Simulation summary

We ran r2SCAN+rVV10 on r2SCAN geometries on the recoil ejection of N from the surface of copper (111) (clean starting surface, added nitrogen coverage 4.6 nm⁻²) (N atom 0.03 Å below the topmost atom, with 4 N-Cu bonds to the surface, recoil along the outward surface normal, 0.66 nm² cell, 0 K) (remark: the same calculation in r2SCAN missed its lab check on differences between elements' cohesive energies) and found that its unrelaxed removal energy of neutral N (all atoms fixed) is 4.95 eV.
We ran PBEsol ΔSCF on r2SCAN+rVV10 geometries on a surface Al atom (bonded to 3 O, and to Cl of the adsorbate; 0.4 Å above the adsorbate-free surface's top heavy atom; one of 2 alike) beside intact adsorbed AlMeCl2 on pristine (0001) facet of α-phase Al2O3 (coverage 0.73 × 10¹⁴ cm⁻²) (remark: its lab check passed, but had no case like this) and found that its ΔBE(Al 2p3/2) vs. the substrate peak is 0.46 eV.
We ran r2SCAN + harmonic transition-state theory on a Si dangling bond (backed by two Si and one O) near the interface of HfO2/SiO2 on Si(001) (model 2) (0.5 Å into the Si from interface 1, the upper (001) face of Si against SiO2, total charge 0, reaction: Si• + NH3 → Si-NH2 + H) (remark: one path at one site in one model; the bonds that change differ from those named; the released atom ends up bonded, not free; only H's modes are counted; no tunnelling; not checked against measurements) and found that its reverse H/D kinetic isotope effect at 125 °C is 2.5 and its reverse H/D kinetic isotope effect at 400 °C is 1.8.
When In on As's site near the interface of HfO2 on In-terminated InAs(001) (1.1 Å into the InAs from interface 2, the lower cation-terminated (001) face of InAs against HfO2, at a site bonded to 4 In) is calculated with HSE06 (remark: one site in one model; this method missed its lab check), the isotropic In-115 hyperfine coupling constant of the atom with the largest spin density, charge state +3 is 5471.1 MHz.
We ran r2SCAN-D4/SMD//B3LYP-D4 on the aqueous cleavage of the Ti-N bond of Ti(NH2)3-NHTi(NH2)3 (a cluster model of a nitrogen-rich nitride of Ti) by water (pure-water hydrolysis, 3 explicit water molecules added) (remark: this method missed its lab check; the change with temperature is unreliable; the metal has fewer neighbors than in many solids, so may react far more easily than its film; the metal may hold too few waters; ωB97M-V's barriers on metals are below measured ones; forms with a further bridge, which can be much lower, were left out) and found that its base-10 logarithm of the per-bond Eyring rate (s⁻¹) in neat water at 80 °C is 9.6 and its base-10 logarithm of the per-bond Eyring rate (s⁻¹) in neat water at 160 °C is 10.2.
When a P dopant on a N site adjacent to a Be dopant on a Ga site in hexagonal gallium(III) nitride (charge 0, spin 1/2, about Cs symmetry, nucleus: Ga with 3 N at 1.92 to 1.93 Å and 1 P at 2.25 Å, 2.25 Å from the atom with the most spin) is calculated with PBEsol on HSE06 geometries (remark: the isotropic part lacks core polarization), the isotropic hf interaction constant a of ⁶⁹Ga is -29.7 MHz and the axial hyperfine coupling constant b of ⁶⁹Ga (with A∥ = a + 2b) is 3.32 MHz.
We ran LAK on r2SCAN geometries on an O atom (bonded to 1 Ga and 3 Zn; to 1 Ga and 2 Zn without the defect; 2.42 Å from the defect) at interstitial H (charge -1; as H on metal; nearest metals Ga at 1.6 Å, In at 1.9 Å, Zn at 2.7 Å, Zn at 3.0 Å and Ga at 3.2 Å) in amorphous oxide with a metal composition of In:Ga:Zn = 2:1:3 (remark: such values missed their lab check; a learned potential made the glass; usually not the lowest form at this charge) and found that its ¹⁷O quadrupole coupling constant (C_Q) is 1.59 MHz.
When O_i at an asymmetric Σ27 GB in bcc W ((1 -4 1)/(-11 -4 5), 35.4°) (MLIP stability rank 63/88 (rank 1 most stable), solute coverage 0.78 atoms/nm²) is calculated with r2SCAN, the shortest O-W contact is 2.02 Å, the Bader partial charge on the O solute is -1.31 e and the O solute Voronoi volume is 10.7 Å^3.
We ran HISS on nitrogen on the oxygen site near the interface of SiO2 on polar-face GaN (2.0 Å into the amorphous SiO2 from interface 2, the N face, (000-1), of GaN against SiO2, at a site bonded to 1 Ga + 1 Si, Fermi level at the VBM of GaN, against N2 molecules and O2 molecules) (remark: one site in one model; not checked against measurements) and found that its formation energy for a defect charge of +2 is 2.53 eV, its formation energy for a defect charge of +1 is 3.56 eV, its formation energy for a defect charge of 0 is 5.21 eV and its formation energy for a defect charge of -1 is 7.49 eV.
When the band of the Si-O stretch of OH bonded to Si (2 modes per cell) at the reacting site after the step O-HfI3* + NH3 → O-HfI2(NH2)* + HI (earlier: HfI4 binds at O-H and loses I as HI) on hydroxylated (101) face of α-cristobalite SiO2 with 4.9 OH nm⁻² present as single silanols (1.6 nm² per periodic cell) is calculated with r2SCAN+rVV10 (remark: such values missed their lab check in r2SCAN+rVV10; the product may have lower forms), the harmonic wavenumber of the lowest mode in the band is 969 1/cm and the highest harmonic frequency in the band is 981 1/cm.
When gaseous BH2(NHMe) (name: (methylamino)borane) is calculated with G0W0@ωB97X-D3(BJ)//ωB97X-D3(BJ), the EB of occupied level 7 (numbered from the HOMO, degenerate levels grouped) is 18.3 eV.
When the reaction N-H* + AlMe2(OiPr) → N-AlMe(OiPr)* + CH4 (first ligand exchange) on NH-terminated TiN(111) with NH at every N site of the next layer (in-plane supercell area 0.93 nm²) is calculated with transition-state theory on r2SCAN+rVV10 (remark: this method missed its lab check on barriers), the log10[k(100 °C)/s⁻¹], starting from the adsorbed state is 2.7, the log10[k(200 °C)/s⁻¹], starting from the adsorbed state is 4.8, the log10[k(300 °C)/s⁻¹], starting from the adsorbed state is 6.1 and the log10[k(400 °C)/s⁻¹], starting from the adsorbed state is 7.1.
When the gas-phase dissociation Ni(OH)(dmamp)⁺ → Ni(dmamp)⁺ + OH (dmamp: 1-dimethylamino-2-methyl-2-propoxo) is calculated with ωB97M-V//ωB97X-D3(BJ) (remark: not checked against measurements), the reaction energy for dissociation at 0 K is 2.44 eV.
When the reaction Si-H* + SiH2(NHtBu)2 → Si-SiH2(NHtBu)* + tBuNH2 (ligand exchange on a hydrogen-ended surface) on Si(100)-(2×1), with one H on each dimer atom (1.18 nm² cell) is calculated with RPBE//r2SCAN+rVV10 (remark: not checked against measurements), the E(pre-reaction complex) − E(surface) − E(gas-phase reactant) is 0.39 eV, the final-state energy with the by-product desorbed, referenced to the isolated reactants is 0.46 eV, the E(separated products) − E(separated reactants) at the best site found is 0.27 eV, the reaction energy from isolated reactants to adsorbed products (before desorption) is 0.61 eV and the desorption energy of the gas-phase product is -0.15 eV.
We ran HSE06 band edges on the r2SCAN+rVV10 line-up on a shorted capacitor of wurtzite Al0.67Sc0.33N (0001) on Pt(111) and under Hf-ended HfN(111) (8 cation planes thick, ordered alloy with zigzag chains of the rarer cation, fcc Pt and rock-salt HfN strained to fit the film, abrupt single-domain model, polarized toward the top interface) (remark: this method missed its lab check) and found that its electron Schottky barrier height with polarization pointing away from the interface is 1.99 eV, its electron Schottky barrier height with polarization pointing toward the interface is 0.67 eV, its p-type Schottky barrier with polarisation pointing away from the interface is 1.90 eV and its hole SBH at the interface on the head side of the polarization vector is 3.22 eV.
We ran HSE06 on r2SCAN geometries on an In atom (bonded to 6 O at 2.09 to 2.52 Å) in a-In-Ga-O (cation ratio In:Ga = 2:1) (undefected host, quenched structure no. 3) (remark: such values missed their lab check, which had only other elements; a learned potential made the glass) and found that its C_Q (e²qQ/h) of ¹¹⁵In is 353 MHz.